DFT (LDA) predicts that a bilayer of GaSe-type GaInS2 (S-Ga-In-S from the bottom) on HfSe2 midway between AbC AccA and AbC BaaB stacking (stacking order: bottom → top, anions: uppercase, in-plane lattices: strained to match) (remark: not checked against measurements) has an energy relative to AbC AccA stacking of 22.99 meV per unit cell, an interlayer spacing between the facing atomic planes of 3.077 Å and an electrostatic potential step (vacuum above minus below) of -352.5 mV.